Task: estimate the PBEsol result for GaAl3P3Sb (R3m).
Answer: elastic stiffness constant C$_{13}$ 40.97 GPa, elastic stiffness constant C$_{33}$ 145.4 GPa, elastic stiffness constant C$_{44}$ 36.78 GPa, polycrystalline Poisson's ratio ν (Hill average) 0.269 and Vickers hardness (empirical model) 6.218 GPa

Q: What does r²SCAN+rVV10 give for trigonal Ti$_2$Co$_3$Ga(10$\bar{1}$0) surface (P$\bar{3}$m1) (film thickness 3.5 Å) (remark: doubtful)?
A: The magnetic moment per atom is 0.29 μB/atom.